orthorhombic GeSeS (space group Pmmn, orthorhombic) by r2SCAN+D4 with independent particles and HSE06's gap, where absorption reaches 1 per μm (remark: by direct transitions alone, 0.73 eV above the indirect gap) → photon energy at which the absorption coefficient reaches 1 μm⁻¹ 1.77 eV
rhombohedral Pb₄HfS₆ (space group R3̄c, rhombohedral) by r2SCAN+rVV10 → incompressibility 53 GPa
rhombohedral ZnAs₂Cl₂ (space group R3̄m, rhombohedral) by rev-vdW-DF2 → mass density 4.02 g/cm3, energy above the convex hull of competing phases 39 meV per atom
hexagonal Ca₂BeSi₃ (space group P6/mmm, hexagonal) by r2SCAN → total magnetic moment per atom 0.0 Bohr magnetons per atom